Calculated properties

* a single Na adatom on Si(100)-(2×1), with one Cl on each dimer atom: HSE06+D3(BJ)//r²SCAN+rVV10 (remark: the same calculation in r2SCAN+rVV10 missed its lab check on metal adatoms; may depend on the cell and k-mesh) adsorption energy from the free atom (negative if bound) -2.442 eV
* Si–N bond cleavage in Si(CH2SiH3)(OH)2-NHSiH3 (SiCN cluster model) by OH⁻ and N(CH3)4⁺ in aqueous solution, 3 more waters included explicitly, 1 mol dm⁻³ etchant with its components already associated, proceeds associatively: ωB97M-V/SMD//B3LYP-D4 (remark: this method missed its lab check) electronic energy of the product complex relative to the separated reactants -107.2 kJ/mol
* gallium(III) nitride (GaN), S–Mn defect pair (S_{N}–Mn_{Ga}), charge +1, spin 2, about Cs symmetry, nucleus: Ga with 4 N at 1.94 to 1.96 Å, 3.29 Å from the atom with the most spin, mean of 2 alike: hybrid DFT (HSE06) (remark: the isotropic part lacks core polarization) isotropic ⁶⁹Ga hyperfine coupling a 17.5 MHz, axial ⁶⁹Ga hyperfine coupling b (A∥ = a + 2b) 0.98 MHz
* Ni-site Ti in the Σ5 (210)/[001] symmetric tilt GB of NiAl with the CsCl structure, 2.73 at/nm² of solute: LAK + Landauer transport (remark: the same calculation in r2SCAN missed its lab check on pure metals' clean boundaries; may not be converged) specific resistance added to the clean boundary's 0.637 fΩ m², specific resistance 1.49 fΩ m², mean electron reflection probability 60.1 %, Landauer conductance per area 0.4041 ×10¹⁵ S/m²
* gaseous Ru(CO)3(PF3), name: tricarbonyl(trifluorophosphine)ruthenium: binary-encounter-Bethe (BEB) theory on G0W0 levels//ωB97X-D3(BJ) (remark: not checked against measurements) total electron-impact ionization cross section at 70 eV 20.3 Å², total electron-impact ionization cross section at 100 eV 20.8 Å², total electron-impact ionization cross section at 200 eV 17.9 Å², total electron-impact ionization cross section at 500 eV 11.3 Å², total electron-impact ionization cross section at 1000 eV 7.04 Å²
* clean monoclinic HfO2(-111) surface, surface O atom (bonded to 2 Hf, and to Si of the adsorbate; 0.1 Å above the adsorbate-free surface's top heavy atom) beside reacted SiMeCl3 (split into CH3Cl2Si (on Hf and O) and Cl (on Hf)), coverage 0.76 × 10¹⁴ cm⁻²: r²SCAN ΔSCF on r²SCAN+rVV10 geometries (remark: its lab check passed, but had no case like this; other products may be lower) core-level O 1s binding energy (from the vacuum level of the adsorbate-free surface, calibrated to one measured line) 536.90 eV, core-level O 1s binding-energy shift (relative to the substrate's own line) 1.41 eV, initial-state part of the O 1s shift (relative to the substrate's own line) 0.70 eV, final-state (screening) part of the O 1s shift (relative to the substrate's own line) 0.71 eV
* pristine Au(111), ordered monolayer of the sulfonic acid C12H26O3S (R-SO3H → RSO3* + ½ H2, R = dodecyl), coverage 3.92 molecules nm⁻², 2 per surface cell: r²SCAN+rVV10 on rev-vdW-DF2 geometries (remark: this kind of calculation missed its lab check; such changes were mostly too negative; without the herringbone reconstruction) change in work function on coating -0.01 eV
* HCHO(ads) → HCO(ads) + H(ads) on Al-terminated D023-ZrAl3(110): harmonic transition-state theory on optB88-vdW//rev-vdW-DF2 (remark: the same calculation in rev-vdW-DF2 missed its lab check on barriers) log10 of the forward rate constant in s⁻¹ (200 °C) 2.2, log10 of the forward rate constant in s⁻¹ (300 °C) 4.0, log10 of the forward rate constant in s⁻¹ (400 °C) 5.4, log10 of the backward rate constant in s⁻¹ (300 °C, per site at unit coverages) 7.2, log10 of the reaction probability per collision from the gas (300 °C) 0.0
* (0001) face of beta-Si3N4 carrying 6.0 NH2 and 6.0 NH groups per square nanometer, etch step (*N)2(*NH)Ge(NH2) + HCl(g) → (*N)2(*NH)GeCl + NH3(g) (HCl replacing NH2; Ge in place of the reacting Si atom), 1.50 nm² surface cell: RPBE//r²SCAN+rVV10 (remark: r2SCAN+rVV10 missed its lab check on barriers; a higher saddle may lie on the way; the saddle covers only a later part of the step; the saddle covers only part of the step) reverse barrier (from the adsorbed products) 1.42 eV
* Si4O5N2 on Si(001), N atom (bonded to 1 F at 1.43 Å and 2 Si at 1.75 to 1.76 Å; bonded to the added F; 3.7 Å into the amorphous Si4O5N2 from the interface) at an N dangling bond (backed by two Si) with added F (charge 0; 3.7 Å into the amorphous Si4O5N2 from the interface) in a stack: hybrid DFT (HSE06) (remark: one small model of the interface) intrinsic-atomic-orbital (IAO) charge of N (ground state) -0.58 e
* IrO2 (P42/mnm), Os on O's site, rich limits set by the pure elements or spontaneous vacancies, ignoring other compounds: optB86b-vdW on r²SCAN geometries (remark: not checked against measurements) solution energy (Ir-rich, Os from bulk Os) 5.85 eV, solution energy (O-rich, Os from bulk Os) 7.27 eV
* a Si dangling bond (backed by two Si and one Ge) near the interface of SiO2 on Si0.5Ge0.5(001) strained to Si, 0.8 Å into the Si0.5Ge0.5 from interface 2, total charge 0, reaction: Si-H + NH3 → Si-NH2 + H2: HISS (remark: one path at one site in one model; may include a change elsewhere in the stack; not checked against measurements) forward barrier 1.03 eV, reverse barrier 1.05 eV, reaction energy (final less initial state) -0.02 eV
* (Nb, N) co-substituted perovskite SrZrO3 (1 Nb on Zr sites and 1 N on O sites per 8 formula units), minimum-energy configuration among those sampled, fully optimized, P1 symmetry, a ≤ b ≤ c in pseudocubic notation, monodomain, clamped-cell response at 0 K: DFT (LDA) (remark: not checked against measurements; the cell is polar, so this may be a frozen ferroelectric's response) permittivity between fields of ±1 MV/cm (along a) 39.5, polarization induced by 1 MV/cm (along a, in the stiffer sense) 3.40 μC/cm², energy density stored at 1 MV/cm (along a, in the stiffer sense) 1.69 J/cm³, polarization induced by 1 MV/cm (along a, in the softer sense) 3.42 μC/cm², energy density stored at 1 MV/cm (along a, in the softer sense) 1.70 J/cm³
* bare tetragonal SrTiO3(001), TiO2-ended, ordered monolayer of the thiol C8H18S (R-SH → RS* + H*, R = octyl, H* on a surface anion), coverage 4.95 molecules nm⁻², 3 per surface cell: rev-vdW-DF2 (remark: this kind of calculation missed its lab check; such changes were mostly too negative; protons moved, so the layer isn't quite the equation's product) change in work function on coating (the step in the vacuum level, with no band bending) -0.28 eV
* gaseous WO2Et2, name: diethyldioxotungsten: CCSD(T)//ωB97X-D3(BJ) (remark: not checked against measurements) vertical ionization energy 10.13 eV, adiabatic ionization energy (the cation is rearranged) 9.44 eV, vertical electron affinity 0.54 eV, adiabatic electron affinity 1.25 eV, anion vertical detachment energy 1.82 eV
* InGaZnO4 (R3m) with Pb on 11.1% of the Ga sites (1.4×10²¹ cm⁻³), crystal with Ga and Zn in separate layers, periodic array of neutral dopants, at the undoped r2SCAN lattice, site symmetry m: DFT (r2SCAN) (remark: not checked against measurements; the cell's shape limits the site symmetry) mean nearest-neighbor distance of Pb 2.177 Å, shortest nearest-neighbor distance of Pb 2.160 Å, longest nearest-neighbor distance of Pb 2.221 Å, displacement of Pb from the lattice site 0.06 Å, mean nearest-neighbor distance of the replaced atom in the undoped host 1.932 Å